First-principles data

formula  space group  functional  remark  result
Fe2MoO6  Pbcn  r2SCAN  -  bulk modulus 164 GPa
LiNdBe₂F₈  P2₁  r2SCAN  4f moments left out  net magnetic moment 0.00 μB per atom